Calculated properties

* Au2 Co1 Cu1 Sn4 (P3m1, #156), neutral V_Au (next to 1 Au, 1 Cu and 6 Sn), pure-element reservoirs, 32-atom supercell: r²SCAN E_f 0.80 eV
* Fe1 Si1 Y1 (P4/nmm, #129), (100) facet, film thickness 6.0 Å: PBEsol+SOC magnetic moment 0.40 μB per atom
* Ag1 Ti3 (P4/nmm, #129), Li_Ag, site fraction 1/8: PBEsol density of states within about 0.4 eV of the Fermi energy 1.157 states/eV per atom
* Fe3CoP4 (Pm), Ni substituting for Co, 1 in 4: PBEsol a-axis length 5.016 angstrom, unit-cell parameter b 3.131 angstrom, cell length c 5.605 angstrom, average distance from the dopant site to its 10 nearest neighbors 2.438 angstrom, change in cell volume per atom 0.354 %
* Al3 Mo2 Zn9 (P-3m1, #164), neutral Zn_Mo, pure-element reservoirs, 42-atom supercell: PBEsol E_f 2.29 eV
* Bi1 Li1 Na2 O4 (Fmmm, #69): HSE06 median photon energy hν for optical transitions 7.564 eV
* Li2ClBr (I-42d), I substituting for Cl, 1 in 8: GW (G0W0@r2SCAN) calculated maximum gap around the Fermi energy 7.199 eV, calculated energy separation between the highest filled and lowest empty states 7.199 eV
* Ti2NbB4 (Immm), neutral B vacancy (3-fold site), 35-atom cell, from the pure elements: r²SCAN E_f 2.88 eV
* dolomite-type BaB2SnO6, Pb_Sn, site fraction 1/4: r²SCAN ΔE_sub 2.93 eV
* Ag2 Mg1 Mn1 O4 (P2/m, #10): SCAN0 calculated maximum gap around the Fermi energy 2.411 eV, calculated energy separation between the highest filled and lowest empty states 2.411 eV, largest local magnetic moment (spin contribution) 3.016 Bohr magnetons
* Co1 Ge1 Zr1 (Pnma, #62), (010) facet, film thickness 7.8 Å: r²SCAN density of states within about 0.2 eV of the Fermi energy 0.773 states/eV per atom
* C8 Mo1 Si7 (I-4m2, #119): PBEsol+SOC density of states within about 0.4 eV of the Fermi energy 0.235 states/eV per atom, largest local magnetic moment (spin contribution) 1.043 Bohr magnetons, largest single-atom μ_orb (magnitude) 0.018 Bohr magnetons